Computed values

We ran r2SCAN+rVV10 on K2PbHgI4 in C2/m, #12 and found that its principal EFG component V_zz at the K site is 0.50 ×10²¹ V/m², its K-site field-gradient asymmetry parameter is 1, its K quadrupolar coupling magnitude is 0.724 MHz, its highest nuclear quadrupole resonance frequency of potassium is 0.417 MHz, its principal EFG component V_zz at the Pb site is -13.6 ×10²¹ V/m² and its Pb-site field-gradient asymmetry parameter is 0.29.

When TaAgAl in P2_1/m, #11 is calculated with r2SCAN meta-GGA, the principal EFG component V_zz at the Al site is 1.90 ×10²¹ V/m², the Al-site field-gradient asymmetry parameter is 0.72, the Al quadrupolar coupling magnitude is 6.73 MHz and the highest nuclear quadrupole resonance frequency of aluminum is 1.86 MHz.

We ran r2SCAN+U on Sr7CaCo2Fe6O24 in Amm2 and found that its principal EFG component V_zz at the Ca site is 0.28 ×10²¹ V/m², its Ca-site field-gradient asymmetry parameter is 0.40, its Ca quadrupolar coupling magnitude is 0.271 MHz, its highest nuclear quadrupole resonance frequency of calcium is 0.057 MHz, its principal EFG component V_zz at the Co site is 19.2 ×10²¹ V/m² and its Co-site field-gradient asymmetry parameter is 0.03.

When Nb4CoNi in P4/mcc, #124 is calculated with r2SCAN meta-GGA, the principal EFG component V_zz at the Nb site is -4.57 ×10²¹ V/m², the Nb-site field-gradient asymmetry parameter is 0.92, the Nb quadrupolar coupling magnitude is 35.4 MHz, the highest nuclear quadrupole resonance frequency of niobium is 5.47 MHz, the principal EFG component V_zz at the Co site is 0.75 ×10²¹ V/m² and the Co-site field-gradient asymmetry parameter is 0.00.

We ran r2SCAN meta-GGA on BaY2MnS5 in I4/mcm, #140 and found that its principal EFG component V_zz at the Ba site is -4.10 ×10²¹ V/m², its Ba-site field-gradient asymmetry parameter is 0.00, its Ba quadrupolar coupling magnitude is 23.4 MHz, its highest nuclear quadrupole resonance frequency of barium is 11.7 MHz, its principal EFG component V_zz at the Y site is 1.24 ×10²¹ V/m² and its Y-site field-gradient asymmetry parameter is 0.55.

We ran r2SCAN meta-GGA on LaTaVGe2 in I-4m2, #119 and found that its principal EFG component V_zz at the Ge site is 9.67 ×10²¹ V/m², its Ge-site field-gradient asymmetry parameter is 0.46, its Ge quadrupolar coupling magnitude is 45.8 MHz and its highest nuclear quadrupole resonance frequency of germanium is 7.51 MHz.

We ran r2SCAN+rVV10 on AgAu2GaTe4 in I-42m, #121 and found that its principal EFG component V_zz at the Te site is -16.9 ×10²¹ V/m² and its Te-site field-gradient asymmetry parameter is 0.44.

We ran r2SCAN+rVV10 on CH2ClF in P21 and found that its principal EFG component V_zz at the F site is 28.4 ×10²¹ V/m² and its F-site field-gradient asymmetry parameter is 0.12.

When Zr2Ni7 in C2/m is calculated with r2SCAN meta-GGA, the principal EFG component V_zz at the Zr site is 4.73 ×10²¹ V/m², the Zr-site field-gradient asymmetry parameter is 0.07, the Zr quadrupolar coupling magnitude is 20.1 MHz and the highest nuclear quadrupole resonance frequency of zirconium is 6.03 MHz.

When MgNiRh2C in P4/mmm, #123 is calculated with r2SCAN meta-GGA, the principal EFG component V_zz at the Mg site is -0.62 ×10²¹ V/m², the Mg-site field-gradient asymmetry parameter is 0.00, the Mg quadrupolar coupling magnitude is 3.00 MHz, the highest nuclear quadrupole resonance frequency of magnesium is 0.900 MHz, the principal EFG component V_zz at the Ni site is 5.79 ×10²¹ V/m² and the Ni-site field-gradient asymmetry parameter is 0.00.

We ran r2SCAN meta-GGA on NdCoSi3 in I4mm, #107 and found that its principal EFG component V_zz at the Co site is -1.78 ×10²¹ V/m², its Co-site field-gradient asymmetry parameter is 0.00, its Co quadrupolar coupling magnitude is 18.1 MHz and its highest nuclear quadrupole resonance frequency of cobalt is 3.87 MHz.

We ran r2SCAN meta-GGA on EuCu6P2 in P4/mmm and found that its principal EFG component V_zz at the Eu site is -0.26 ×10²¹ V/m², its Eu-site field-gradient asymmetry parameter is 0.00, its Eu quadrupolar coupling magnitude is 5.58 MHz, its highest nuclear quadrupole resonance frequency of europium is 1.67 MHz, its principal EFG component V_zz at the P site is 6.09 ×10²¹ V/m² and its P-site field-gradient asymmetry parameter is 0.00.